With DFT-r2SCAN, we obtain for LaTiTaO6 [Pna2_1, no. 33] a m*_h,∥c of 2.5 m_0, a hole eff. mass (a direction) of 3.6 m_0 and a m*_h,b of 9.5 m_0.

With DFT-r2SCAN, we obtain for CsBC2F8 [P2_1/m, no. 11] a hole effective mass at 2° from the a axis of 4.5 m_0 and a m*_h,b of 25 m_0.

With DFT-r2SCAN, we obtain for LaWB4 [Pbam] a m*_h,∥c of 0.23 m_0, a hole eff. mass (a direction) of 0.61 m_0 and a m*_h,b of 7.4 m_0.

With DFT-r2SCAN, we obtain for PbTiO4 [I4_1md, no. 109] a hole effective mass in the ab plane of 1.7 m_0 and a m*_h,∥c of 2.7 m_0.